Calculated properties

MnCu3 [Pm-3m] / r2SCAN (remark: not the ground state) / net spin moment: 1.06 μB/atom
trigonal TiVSn$_2$S$_8$ [No. 164] / LDA / net spin moment: 0.08 μB/atom
trigonal Ca$_2$MnI$_6$ [No. 162], at 2 GPa / rMGGAC / net spin moment: 0.56 μB/atom
tetragonal Co$_4$AgAl$_5$ [No. 123] / LDA / net spin moment: 0.00 μB/atom
hexagonal ZrMn$_6$GaPb$_5$ [No. 187] / HISS (remark: not the ground state) / net spin moment: 1.75 μB/atom
Fe2WCSn [P4/mmm] / HISS / net spin moment: 0.83 μB/atom
Cs2FeF5 [P4/mmm] / r2SCAN / net spin moment: 0.00 μB/atom
trigonal RbCrTeO$_6$ [No. 149], at 10 GPa / M06-2X / net spin moment: 0.11 μB/atom
tetragonal Hf$_2$CoIr$_2$NiAl$_2$ [No. 115] / LDA / net spin moment: 0.10 μB/atom
CuSiO3 [Pmma], -2.4% biaxial strain in the (001) plane, other dimensions held / PBE0 (remark: not the ground state) / net spin moment: 0.20 μB/atom
MnWC2 [P63/mmc], on the lattice of MnWN2 / PBEsol+SOC / net spin moment: 0.10 μB/atom
rhombohedral SrCrF$_6$ [No. 166] / optB88-vdW+U / net spin moment: 0.25 μB/atom